[HSE] Al1 As4 In3 (space group P-43m), Li_Al center, chemically ordered alloy: d_min(Li–As), q = -2 = 2.45 Å, Li displacement from the ideal lattice site, charge state -2 = 0.02 Å